aluminum, thin film exposing the (0001) face, t ≈ 14 Å, outermost Al atoms replaced with In by HSE06 hybrid DFT → computed band gap 0.0 eV
orthorhombic CaPtH4 in Immm, #71 by HISS+SOC → computed band gap 2.0 eV
monoclinic ZrPtSe2Te2 in Cm, #8 by r²SCAN-L → computed band gap 0.0 eV
dinickel silicide, thin film exposing the (100) face, with a thickness of about 8 Å by GGA-PBEsol → computed band gap 0.0 eV
tetragonal W2CrPdN in P4/mmm, #123 by HSE06 hybrid DFT → computed band gap 0.0 eV
Y3CuO6 in P-1 by HISS → computed band gap 2.9 eV
orthorhombic Cu6Zn5Al in Cmmm, #65, (010)-oriented surface, t_film = 6.3 Å by HSE12s → computed band gap 0.0 eV
Ti2GeSi3 in Pmm2 by HSE06 hybrid DFT → computed band gap 0.0 eV
trigonal Co2PtNiCu4 in P3m1, #156 by HISS → computed band gap 0.0 eV
tetragonal Sr5O4 in I4/m, #87 by HISS+SOC → computed band gap 0.8 eV
tetragonal MgMnSi in P4/nmm, #129, (100)-oriented surface, t_film = 7.6 Å by BEEF-vdW → computed band gap 0.0 eV
monoclinic Tl2SnF2Br3Cl in Cm, #8 by HSE06 hybrid DFT → computed band gap 3.3 eV
μ-Ta6Ni7 by HISS → computed band gap 0.0 eV
tetragonal gallium niobate in I41md, #109 by HSEsol → computed band gap 3.4 eV
tetragonal MgLaSn in P4/nmm, #129, (100)-oriented surface, t_film = 9.2 Å by HSE06 hybrid DFT → computed band gap 0.0 eV
PuOBr in P4/nmm, (100) surface, 4.0 Å film by HSE06 hybrid DFT → computed band gap 2.7 eV